Simulation summary

Within MACE-MPA-0 (machine-learned potential), SiC (No. 44) (remark: doubtful: it relaxed to a cell whose proportions differ from the given one's by over 8%) is found to have an energy of formation of 0.4 eV per atom. In the lab, SiC (cubic, beta, F-43m) shows a formation enthalpy of -0.338 eV/atom (298.15 K).